DFT (PBEsol) predicts that Ni at the Σ7 (321)[-111] symmetric tilt grain boundary in fcc Rh (one solute atom per 0.81 nm²) (remark: the same calculation in r2SCAN missed its lab check) has a segregation energy at the most stable site, relative to a substitutional site in bulk Rh (negative = favorable segregation) of -0.33 eV.
DFT (r2SCAN) predicts that Ni solute at the CSL-matched Rh(111)‖Ti(0001) interface (substituting on the most open Rh site, one solute atom per 1.00 nm², matched at 16:13 surface cells, rotated by 13.9°, Ti strained by 1.6% and 1.6%) (remark: not checked against measurements; an idealized interface, with no sites tried inside the Ti; a lower structure may exist) has a segregation energy relative to a substitutional site in bulk Rh (negative = favorable segregation) of 0.11 eV.
DFT (r2SCAN) predicts that Zn segregant at the O-terminated Rh(111)/SiO₂(0001) coincidence interface (SiO₂ as α-quartz) (substituting on the most open Rh site, one solute atom per 0.81 nm², matched at 13:4 surface cells, rotated by 13.9°, SiO2 strained by -1.5% and -1.5%) (remark: not checked against measurements; an idealized interface, with no sites tried inside the SiO2) has a segregation energy relative to a substitutional site in bulk Rh (negative = favorable segregation) of -0.64 eV.
RPBE gives In at the Rh(111)/α-Al₂O₃(0001) coincidence interface with Al-terminated α-Al₂O₃ (one solute atom per 0.75 nm², matched at 3:1 surface cells, rotated by 30°, Al2O3 strained by -2.2% and -2.2%) (remark: not checked against measurements; an idealized interface, with no sites tried inside the Al2O3; the cell's two interfaces act on each other across the thin layer; a lower structure may exist; a lower, rearranged form isn't counted) a segregation energy at the most stable site, relative to a substitutional site in bulk Rh (negative = favorable segregation) of -0.21 eV.